Simulation summary

Task: estimate the HSE06 on r2SCAN geometries result for a Zn atom (bonded to 4 O; 2.78 Å from the defect) at an O vacancy holding two H (charge 0; as two H on metals; the missing O was bonded to 2 Ga and 1 Zn; nearest metals Zn at 1.8 Å, Ga at 2.0 Å, Ga at 2.2 Å, In at 3.6 Å and Zn at 3.7 Å) in melt-quenched amorphous InGaZnO4 (quench rate 270 K/ps) (remark: such values missed their lab check; a learned potential made the glass; includes a lasting rearrangement of the glass).
Answer: QCC C_Q for Zn-67 -25.5 MHz